crystal & symmetry & theory & result \\
\hline
HfO3Ra & Pm-3m, no. 221 & HSE06 hybrid DFT & theoretical Eg^dir 5.25 eV; theoretical band gap including spin-orbit coupling 5.01 eV \\
nitratine (NNaO3) & - & HSE06 hybrid DFT & theoretical Eg^dir 5.48 eV \\